Computed values

OH-terminated α-cristobalite SiO₂(101) with 4.9 OH nm⁻² as single silanols, reaction O-ZrI3* + H2O → O-ZrI2(OH)* + HI (co-reactant's ligand exchange; following O-H* + ZrI4 → O-ZrI3* + HI; the grafted Zr is bonded to one O and one OH of the surface), simulation cell of area 1.63 nm² by transition-state theory on r²SCAN+rVV10 (remark: this method missed its lab check on barriers) -> log10 of the pseudo-first-order rate constant (s⁻¹) for reaction of a free site with the gas at 1 Torr and 300 °C 2.9, log10 of the pseudo-first-order rate constant (s⁻¹) for reaction of a free site with the gas at 1 Torr and 400 °C 2.7, base-10 log of the elementary-step rate constant, in s⁻¹, from the adsorbed initial state at 100 °C 0.5, base-10 log of the elementary-step rate constant, in s⁻¹, from the adsorbed initial state at 200 °C 3.0, base-10 log of the elementary-step rate constant, in s⁻¹, from the adsorbed initial state at 300 °C 4.7, base-10 log of the elementary-step rate constant, in s⁻¹, from the adsorbed initial state at 400 °C 5.8